DFT results

## tetragonal tantalum monophosphide [I41md], unsupported (001) film with a thickness of 1.14 nm, made, 8 atomic layers, unlike faces with the top one Ta-terminated, with 9 H atoms/nm² adsorbed in an ordered layer on the top face, 300 K, current along the less conductive in-plane <100> axis
DFT-r2SCAN results
remark: not checked against measurements; for the clean film: magnetic here, unlike the bulk, perhaps spuriously; for the clean film: functionals differ widely on its moments
ballistic conductance ratio G/G_clean (same crystallographic direction): 1.09

## orthorhombic titanium disilicide [Fddd], unsupported (111) film with a thickness of 1.24 nm, made, with a the shortest axis and c the longest, 20 atomic layers, both faces Si-terminated and cut 0.28 Å above the next Si layer, with 4.4 Cl atoms/nm² adsorbed in an ordered layer on the top face, 300 K, current along [1-10]
DFT-r2SCAN results
remark: not checked against measurements; for the clean film: partly reconstructed from the ideal cut
ballistic conductance ratio G/G_clean (same crystallographic direction): 0.913